DFT results

Hg2Ge2As3P in C2
functional: r2SCAN meta-GGA
B0: 64 GPa

Zr3HfN4 in R-3m
functional: DFT (PBEsol)
B0: 273 GPa